## ordered InP$_{0.375}$As$_{0.625}$ (No. 3)
DFT-r2SCAN results
average electron effective mass: 0.03 m_0

## CaLa$_2$Hf (No. 164)
DFT-PBE results
mean density of states in a window of roughly ±0.2 eV centred on E$_F$: 1.283 states/eV per atom
mean Fermi velocity ⟨v$_F$⟩: 2.639 10⁵ m/s